Computed values

Compound	Space group	Case	Functional	Surface energy [J m-2]
IrAl2	P-62m	(10-10) surface, 18.4 Å film	DFT-PBEsol	2.04